We ran r2SCAN on crystalline Pt3Ni deposited on a-ZrO2, interfacial oxygen 4.5 nm⁻² (remark: a learned potential made the glass; this method failed its lab check) and found that its effective work function (EWF) is 5.877 eV. We ran r2SCAN on largely disordered Pt3Sr deposited on a-Al2O3, interfacial oxygen 7 nm⁻² (remark: a learned potential made the glass; this method failed its lab check) and found that its effective work function (EWF) is 4.987 eV. When crystalline Ag deposited on a-HfO2, interfacial oxygen 4.5 nm⁻² is calculated with r2SCAN (remark: a learned potential made the glass; this method failed its lab check), the effective work function (EWF) is 6.212 eV. We ran r2SCAN on NbSb deposited on a-ZrO2 (remark: a learned potential made the glass; this method failed a lab check: effective work function on HfO₂) and found that its effective work function (EWF) is 4.366 eV. We ran r2SCAN on Ti3Hf deposited on a-SiO2 (remark: a learned potential made the glass) and found that its effective work function (EWF) is 3.688 eV, its workfunction of the detached gate metal is 3.483 eV and its unrelaxed work of separation is 3.413 J/m^2. We ran r2SCAN on Tc3Mn deposited on a-HfO2 (remark: a learned potential made the glass; this method failed a lab check: effective work function on HfO₂) and found that its effective work function (EWF) is 4.083 eV. When Pt3Mn on amorphous SiO2 is calculated with r2SCAN (remark: a learned potential made the glass), the effective work function (EWF) is 4.964 eV, the workfunction of the detached gate metal is 5.163 eV and the unrelaxed work of separation is 0.613 J/m^2. When crystalline W3AlN4 deposited on a-ZrO2, interfacial oxygen 2 nm⁻² is calculated with r2SCAN (remark: a learned potential made the glass; this method failed its lab check), the effective work function (EWF) is 3.838 eV.